First-principles data

We ran PBE0 on the $\mathrm{Al_{Zr}}$-$\mathrm{N_{O}}$ associate in baddeleyite (O$_2$Zr) and found that its binding energy for ($\mathrm{Al_{Zr}}$-$\mathrm{N_{O}}$)$^{•••}$ formed from $\mathrm{Al_{Zr}}$′ + $\mathrm{N_{O}}^{••••}$ (energy released on pairing) is 2.92 eV and its binding energy for ($\mathrm{Al_{Zr}}$-$\mathrm{N_{O}}$)′′ formed from $\mathrm{Al_{Zr}}$′ + $\mathrm{N_{O}}$′ (energy released on pairing) is -0.31 eV.
We ran r²SCAN on a vacancy of O next to interstitial H in Si2N2O [Cmc21] and found that its binding energy for ($\mathrm{V_{O}}$-$\mathrm{H_{i}}$)′ formed from $\mathrm{V_{O}}^{×}$ + $\mathrm{H_{i}}$′ (energy released on pairing) is 0.96 eV and its binding energy for ($\mathrm{V_{O}}$-$\mathrm{H_{i}}$)′′ formed from $\mathrm{V_{O}}$′ + $\mathrm{H_{i}}$′ (energy released on pairing) is 0.28 eV.
We ran PBE0 on the $\mathrm{N_{O}}$-$\mathrm{Y_{Al}}$ associate in corundum (Al$_2$O$_3$) (remark: the host may rearrange around N_O–Y_Al(+3)) and found that its binding energy for ($\mathrm{N_{O}}$-$\mathrm{Y_{Al}}$)$^{•••}$ formed from $\mathrm{N_{O}}^{•••}$ + $\mathrm{Y_{Al}}^{×}$ (energy released on pairing) is 0.78 eV.
We ran PBE0 on the $\mathrm{Si_{Hf}}$-$\mathrm{O_{i}}$ associate in HfO$_4$Zr [Pc] (ordered alloy structure) (remark: some electrons of Si_Hf–O_i(-4) may be the host's own; Si_Hf–O_i(-4) may not be converged; some electrons of Si_Hf(-2) may be the host's own) and found that its binding energy for ($\mathrm{Si_{Hf}}$-$\mathrm{O_{i}}$)′′′′ formed from $\mathrm{Si_{Hf}}$′′ + $\mathrm{O_{i}}$′′ (energy released on pairing) is 0.30 eV.
When the $\mathrm{Ca_{Ga}}$-$\mathrm{Sn_{Ga}}$ associate in wurtzite GaN is calculated with r²SCAN, the binding energy for ($\mathrm{Ca_{Ga}}$-$\mathrm{Sn_{Ga}}$)$^{•}$ formed from $\mathrm{Ca_{Ga}}^{×}$ + $\mathrm{Sn_{Ga}}^{•}$ (energy released on pairing) is 0.18 eV and the binding energy for ($\mathrm{Ca_{Ga}}$-$\mathrm{Sn_{Ga}}$)$^{×}$ formed from $\mathrm{Ca_{Ga}}$′ + $\mathrm{Sn_{Ga}}^{•}$ (energy released on pairing) is 0.43 eV.
When the $\mathrm{Ta_{Hf}}$-$\mathrm{N_{i}}$ associate in baddeleyite-type HfO$_2$ is calculated with r²SCAN (remark: Ta_Hf–N_i(-2) can rearrange into a lower defect; Ta_Hf–N_i can rearrange into a lower defect; N_i(-3) can rearrange into a lower defect; the host may rearrange around N_i(-3); N_i can rearrange into a lower defect), the binding energy for ($\mathrm{Ta_{Hf}}$-$\mathrm{N_{i}}$)′′ formed from $\mathrm{Ta_{Hf}}^{•}$ + $\mathrm{N_{i}}$′′′ (energy released on pairing) is 1.06 eV.
We ran HSE on the $\mathrm{Sb_{Si}}$-$\mathrm{O_{i}}$ associate in zinc-blende GeSi (ordered alloy structure) and found that its binding energy for Fermi level at the valence band maximum (energy released on pairing) is -0.06 eV, its binding energy for Fermi level in the middle of the gap (energy released on pairing) is -0.06 eV, its binding energy for Fermi level at the conduction band minimum (energy released on pairing) is 0.09 eV and its binding energy for neutral defects (energy released on pairing) is -0.06 eV.
When the $\mathrm{C_{Si}}$-$\mathrm{N_{i}}$ associate in 4H-CSi [P6$_3$mc] is calculated with HSE (remark: C_Si–N_i(-1) can rearrange into a lower defect; C_Si–N_i can rearrange into a lower defect; N_i can rearrange into a lower defect), the binding energy for Fermi level at the conduction band minimum (energy released on pairing) is 1.80 eV.
When the $\mathrm{S_{O}}$-$\mathrm{O_{i}}$ associate in β-Ga$_2$O$_3$ [C2/m] is calculated with HSE (remark: S_O–O_i(+4) can rearrange into a lower defect; S_O–O_i(+4) may not be converged; the host may rearrange around S_O–O_i(+4); S_O(+4) may not be converged; the host may rearrange around S_O(+4)), the binding energy for ($\mathrm{S_{O}}$-$\mathrm{O_{i}}$)$^{••••}$ formed from $\mathrm{S_{O}}^{••••}$ + $\mathrm{O_{i}}^{×}$ (energy released on pairing) is 1.08 eV.
When the $\mathrm{Si_{Y}}$-$\mathrm{V_{Y}}$ associate in cubic O$_3$Y$_2$ is calculated with HSE (remark: the host may rearrange around Si_Y–v_Y(+1)), the binding energy for ($\mathrm{Si_{Y}}$-$\mathrm{V_{Y}}$)$^{•}$ formed from $\mathrm{Si_{Y}}^{•}$ + $\mathrm{V_{Y}}^{×}$ (energy released on pairing) is 1.37 eV.
We ran HSE on the $\mathrm{Ge_{Si}}$-$\mathrm{In_{Si}}$ associate in c-Si (remark: Ge_Si–In_Si(0) may not be converged) and found that its binding energy for Fermi level at the valence band maximum (energy released on pairing) is 0.11 eV and its binding energy for neutral defects (energy released on pairing) is 0.11 eV.
We ran PBE0 on F on O's site next to interstitial F in alpha-quartz SiO2 [P3221] (remark: F_i can rearrange into a lower defect) and found that its binding energy for ($\mathrm{F_{O}}$-$\mathrm{F_{i}}$)$^{×}$ formed from $\mathrm{F_{O}}^{•}$ + $\mathrm{F_{i}}$′ (energy released on pairing) is 3.17 eV and its binding energy for ($\mathrm{F_{O}}$-$\mathrm{F_{i}}$)′′ formed from $\mathrm{F_{O}}$′ + $\mathrm{F_{i}}$′ (energy released on pairing) is -0.61 eV.